compound; symmetry; method; remark; formation energy [eV/atom]
HgLaScCd; F4̄3m; r2SCAN meta-GGA; -; -0.39
TlHgRhI₆; P312; PET-MAD-S 1.6 (machine-learned potential); -; -0.53
BaMg2S3; P-3m1; OFR2; -; -1.68
ordered KI₀.₂₅Cl₁.₇₅; P1; DFT (PBEsol); -; -1.32
BiSbSiO₅; Cm; DFT (PBEsol); -; -1.88
TaWZr₂C₄; Pmm2; PET-OMat-S (machine-learned potential); -; -0.13
KMg₂Cd₂P₃; R3̄m; PET-OMat-S (machine-learned potential); -; -0.45
Ti₄AuAg; P4/mmm; HSE06 hybrid DFT; doubtful: it includes the strain energy of another functional's geometry; -0.20